Computed values

## Kr (P6₃/mmc)
HSEsol results
mean electron effective mass: 0.52 electron masses
measured: Kr (solid, Fm-3m): electron mass 0.5 m_e (from Wannier series of methyl iodide impurity, impurity absorption spectra)

## cotunnite (PbCl₂) (Pnma), shear strain of +1.5% between the [010] and [100] directions
mTASK results
mean electron effective mass: 0.90 electron masses

## Cd₂As₃I (C2/c), +1% (010) biaxial strain
r2SCAN results
mean electron effective mass: 0.27 electron masses

## C₄H₅N₃O₂ (P1), ε_[010] = +1%, uniaxial
r2SCAN results
remark: doubtful
mean electron effective mass: 2.89 electron masses

## Ba₄Hf₃O₁₀ (I4/mmm)
PBEsol results
mean electron effective mass: 0.49 electron masses

## CsRbSrH4 (Cmcm)
r2SCAN results
mean electron effective mass: 0.78 electron masses

## zircon-type LuVO₄ (I4₁/amd), +1% strain along the [110] axis, no transverse cell relaxation
HLE16 results
mean electron effective mass: 1.65 electron masses

## C7BrF4N (Pna21)
r2SCAN+D3(BJ)+SOC results
mean electron effective mass: 3.14 electron masses

## GaS (Pnnm)
LDA results
mean electron effective mass: 0.35 electron masses

## LiNbCl6 (R-3)
r2SCAN results
mean electron effective mass: 1.67 electron masses

## RuAsTe (P21)
GLLB-SC results
remark: doubtful
mean electron effective mass: 2.24 electron masses

## KBrCl6 (C2/m)
LDA results
remark: doubtful
mean electron effective mass: 0.52 electron masses

## LaInS₂ (R3̄m)
PBEsol results
mean electron effective mass: 1.01 electron masses

## C6H6N4O2 (P-1)
r2SCAN+D3(BJ) results
remark: doubtful
mean electron effective mass: 2.66 electron masses

## C₅H₃Br₂N (Fmm2)
optB88-vdW results
remark: doubtful
mean electron effective mass: 2.45 electron masses

## Fe₂I₅Br (Cm)
r2SCAN results
remark: doubtful
mean electron effective mass: 1.65 electron masses